r2SCAN run on V3CrGa2C2 (P3m1) finished: volume = 11.7 Å³/atom
HSE06 run on tetragonal CeCrTiO₆ (No. 102) finished: sizes of the largest moments within atomic spheres (Cr) = 1.74 μB